DFT results

* Hf$_{0.5}$Zr$_{0.5}$O$_2$ in the tetragonal P42/nmc structure with Al replacing 6.25% of the cations and H replacing 3.12% of the anions, zero external stress, random alloy modelled by one Hf$_{15}$Zr$_{15}$Al$_2$O$_{62}$H$_2$ SQS: LDA (remark: not checked against measurements; the tetragonal cell is distorted, and is tetragonal only on average; the cell is held, and may deform if free) direction-averaged optical permittivity 5.29